Calculated properties

O3 Pb2(001) surface (space group P21/c), film 14.4 angstroms in thickness
functional: GGA-PBEsol
electron affinity (EA): 4.52 eV

LaY2Ir7Cu2 (space group C2/m), Lu substituting for Y, 1 in 6
functional: BEEF-vdW
density of states within about 0.4 eV of the Fermi energy: 0.733 states/eV per atom

Sr8AuP5 (space group I-4), neutral P vacancy (site 1 of 2), 28-atom cell
functional: DD-RSH-CAM
total spin magnetic moment of the cell: 1 μB
maximum spin magnetic moment on a single atom: 0.032 μB

CeCo3B2 (space group P6/mmm)
functional: HSE
density of states within about 0.4 eV of the Fermi energy: 0.376 states/eV per atom